DFT results

DFT-PBE gives TaNbC2 in Pmmn, no. 59 a formation enthalpy of -0.63 eV/atom.